Simulation summary

r2SCAN molecular dynamics predicts that one impact of a neutral 25 eV F atom on F-bearing amorphous SiO2, rearranged (θ = 0° from the surface normal, impact parameter b = 0.56 Å (F, depth 1.4 Å) and 0.92 Å (Si, depth 2.3 Å), T_slab = 0 K, depth = 0 at the topmost host atom, negative above) (remark: the slab is thin for this impact; one trajectory, not a mean; a learned potential made the glass) has a depth of the projectile (at 41.7 fs) of 1.36 Å, a depth of the projectile (at 100.2 fs) of 1.76 Å, a depth of the projectile (at 143.5 fs) of 1.08 Å, a depth of the projectile (at 160.8 fs) of 1.00 Å and a depth of the projectile (at 220.7 fs) of 1.12 Å.

r2SCAN molecular dynamics gives one impact of a neutral 5 eV F atom on bare Si(100) p(2x2) slab with tilted dimers (θ_i = 0° from the normal, aim point 0.1 Å off the topmost Si, impact parameter b = 0.10 Å (top Si) and 1.82 Å (Si, 1.4 Å deep), T_slab = 0 K, depth = 0 at the topmost host atom, positive downward) (remark: one trajectory, not a mean) a depth of the projectile (at 94.4 fs) of -1.35 Å, a depth of the projectile (at 127.4 fs) of -0.75 Å, a depth of the projectile (at 169.5 fs) of 0.28 Å, a depth of the projectile (at 217.5 fs) of -0.07 Å, a depth of the projectile (at 237.3 fs) of -0.34 Å and a depth of the projectile (at 297.3 fs) of -0.59 Å.